* bare Ru(0001), C atom (bonded to 2 H, C and S) of intact adsorbed HexSH, coverage 0.99 per nm²: r2SCAN on r2SCAN+rVV10 geometries (remark: at best metastable, as a reacted form is lower) ground-state partial charge on C from Bader analysis -0.13 e, Bader charge of C with the core hole (hole charge included) -1.07 e, ΔN_Bader of the adsorbate (core-hole state minus ground state, overestimates charge transfer) 0.70
* silanol-terminated SiO2 (α-cristobalite, (101) face) with 4.9 single ≡Si–OH sites per nm², C atom (in C8H22HfN3; bonded to 3 H and C; one of 4 alike) of the adsorbed product of the step O-Hf(NEt2)3* + NH3 → O-Hf(NH2)(NEt2)2* + HNEt2 (earlier: Hf(NEt2)4 binds at O-H and loses NEt2 as HNEt2), surface coverage 0.61 nm⁻²: r2SCAN on r2SCAN+rVV10 geometries (remark: the product may have lower forms) ground-state partial charge on C from Bader analysis -0.05 e, Bader charge of C with the core hole (hole charge included) -1.13 e, ΔN_Bader of the adsorbate (core-hole state minus ground state, overestimates charge transfer) 0.06, highest minus lowest initial-state C 1s core-level shift (CLS) among like atoms 0.46 eV